First-principles data

Within r2SCAN with HSE06 band edges, a Ni-on-In substitution in ordered In0.125Al0.875N (No. 8) is found to have an emission width at 300 K (hole capture at charge -1) of 0.50 eV.

A neutral As vacancy in SrCuAs (P63/mmc) (As-rich) was studied in DFT-r2SCAN, where its unrelaxed formation energy equals 4.44 eV.

The (10-14) surface of TlErS2 (R-3m) (ending in S over TlEr, from the bulk band edges) was studied in r2SCAN+rVV10 (remark: 4f levels left out), where its ionization potential equals 4.37 eV.

Within r2SCAN on a learned potential's paths, O diffusion via vacancies in Y6MoO12 (No. 148) (ion charge: -2, path: the easiest) (remark: The barrier in all three directions came out 0.07 eV below that of the easiest path, which can't be so. The two calculations differ in their size corrections or in the hops that they took to DFT, and both are that unsure) is found to have a migration barrier of 0.83 eV.

Within r2SCAN+U, the random-alloy phase of VxRh1−xO2 (x = 0.5) (No. 51) is found to have an energy of formation of -1.75 eV per atom.

Within r2SCAN with HSE06 band edges, antisite Ga on the vanadium sublattice in gallium orthovanadate (GaVO4) (No. 12) (remark: further charges may be stable) is found to have a transition level above valence band (0/-1) of 0.96 eV, a transition level below conduction band (0/-1) of 2.75 eV, a transition level above valence band (-1/-2) of 1.79 eV and a transition level below conduction band (-1/-2) of 1.92 eV.

Within r2SCAN+rVV10, CrTeBr (No. 156) is found to have a net moment of 1.00 μB per atom.

A (10-11)-oriented surface of SrAl2Si2 (No. 164) (Al termination above Si) was studied in DFT-r2SCAN, where its tensile surface stress averaged over directions equals 0.3 N/m.